formula, space group, theory, remark, net magnetization [μB/atom]
tetragonal Y2BiO2, I4/mmm, r2SCAN, -, 0.00
Th2ZnSb2N2, P-4m2, r2SCAN, -, 0.00
TlBiO2, P2/c, r2SCAN, -, 0.00
tetragonal SrCdF4, P4/mmm, r2SCAN, -, 0.00
monoclinic Ba5Ta2O10, C2, r2SCAN, -, 0.00
Li2Hf(CN2)3, R-3c, r2SCAN, -, 0.00
PrCuAl3, I4mm, r2SCAN, 4f moments left out, 0.00
tetragonal MgMnCu2As2, P4mm, r2SCAN, -, 0.00
trigonal CaZn2As2, P-3m1, r2SCAN+rVV10, -, 0.00
tetragonal ZrIr2Si2, I4/mmm, PBEsol, -, 0.00
orthorhombic CoB3S3, Cmc21, PBEsol, -, 0.00
rhombohedral SrPuN2, R-3m, r2SCAN, -, 1.00
monoclinic CsPdBr3, P21/c, r2SCAN+rVV10, -, 0.00
fluorite-type dysprosium dihydride, -, r2SCAN, 4f moments left out, 0.00
rhombohedral Hf2NS2, R-3m, r2SCAN, -, 0.00
KLiPt3Ga4, P4/mmm, PBE, -, 0.00
rhombohedral NaTmS2, R-3m, r2SCAN, 4f moments left out, 0.00
Rh2GeTe, P21/c, PBEsol, -, 0.00
hexagonal LiPt3B, P-62m, r2SCAN, -, 0.00
trigonal Th2N2S, P-3m1, r2SCAN, -, 0.00
monoclinic BaSbS3, P21/c, r2SCAN+rVV10, -, 0.00
tetragonal Ti2Ir3Au, P4/nmm, r2SCAN, -, 0.00
tetragonal ZrTiSi, I4/mmm, r2SCAN+rVV10, -, 0.00
cubic NaLu2Ir, Fm-3m, PBE, -, 0.00